Simulation summary

| Formula | Symmetry | Case | Functional | Result |
|---|---|---|---|---|
| zinc indium telluride (ZnIn₂Te₄) | P4̄2m | hole transport | HSE06 with spin–orbit coupling | peak relaxation-time-normalized power factor at 300 K 5.8 ×10¹⁰ W/(m K² s); peak relaxation-time-normalized power factor at 600 K 21 ×10¹⁰ W/(m K² s); peak relaxation-time-normalized power factor at 900 K 41 ×10¹⁰ W/(m K² s) |
| Al(OH)₂At·2H₂O | C2/c | - | r2SCAN+rVV10 | specific heat capacity at constant volume c_V (T = 298 K) 0.541 kJ/(kg K) |
| SrCaCrF₇ | Pnma | - | r2SCAN+U | vibrational free energy at 50 K 50 meV per atom; vibrational free energy at 100 K 48 meV per atom; vibrational free energy at 200 K 35 meV per atom; vibrational free energy at 298 K 14 meV per atom; vibrational free energy at 600 K -91 meV per atom; vibrational free energy at 1000 K -287 meV per atom |
| ordered Mg₀.₂₅Cd₀.₇₅Te | Amm2 | - | DFT-r2SCAN | orientationally averaged clamped-ion permittivity 6.70; average static dielectric constant 9.5; average polar optical phonon (POP) energy 22 meV; average phonon energy 14 meV |